{"formula": "AlB2-type MnB2", "case": "(10-11) face", "xc": "DFT-r2SCAN", "workfunction [eV]": 4.80, "lab value": "MnB2 (P6/mmm): work function 4.13 eV (298 K)"}
{"formula": "CaCu4P2", "sg": "R-3m", "case": "(10-14) surface", "xc": "DFT-r2SCAN", "workfunction [eV]": 3.84}
{"formula": "orthorhombic HfMoTc", "sg": "Imma, #74", "case": "(001) face", "xc": "DFT-r2SCAN", "workfunction [eV]": 3.88}
{"formula": "orthorhombic CaRhIn", "sg": "Pnma, #62", "case": "(210) face", "xc": "r2SCAN+rVV10", "workfunction [eV]": 3.68}
{"formula": "Nb2O3", "sg": "C2/c", "case": "(310) surface", "xc": "DFT-r2SCAN", "workfunction [eV]": 3.82}
{"formula": "tetragonal Ac2BiO2", "sg": "I4/mmm, #139", "case": "(102) face", "xc": "DFT-r2SCAN", "workfunction [eV]": 2.96}
{"formula": "orthorhombic PrRhSi2", "sg": "Cmcm, #63", "case": "(021) face", "xc": "DFT-r2SCAN", "workfunction [eV]": 2.98}
{"formula": "orthorhombic CaFe3O5", "sg": "Cmcm, #63", "case": "(132) face", "xc": "DFT-r2SCAN", "workfunction [eV]": 3.60}